Cu2ZnSnS4 (space group I-4, tetragonal), neutral Sn interstitial, 32-atom simulation cell / PBE / largest host-atom relaxation distance 1.884 Å
RuIr (space group P4/mmm), neutral H interstitial, 32-atom cell / PBEsol / largest host-atom relaxation distance 0.046 Å
zinc-blende AlAs (space group F-43m), neutral Al interstitial, 54-atom cell / PBEsol / largest host-atom relaxation distance 0.133 Å
Zn6S2SeTe3 (space group P3m1, trigonal), neutral Li interstitial, 36-atom simulation cell / PBEsol / largest host-atom relaxation distance 0.217 Å